| compound | space group | functional | remark | result |
|---|---|---|---|---|
| BeMn₆Nb₆Si₄C | P6̄2m | r²SCAN | the magnetic order is undecided | largest atomic moment 2.71 μB; magnetisation 0.00 T; size of the spin polarisation at Fermi level 0.00 %; lead of parallel spins over the best other order -65.6 meV per magnetic atom |
| SnCu₂O₅ | P6₃/mmc | r²SCAN+rVV10 | - | largest atomic moment 0.84 μB; magnetisation 0.00 T; lead of parallel spins over the best other order -62 meV per magnetic atom |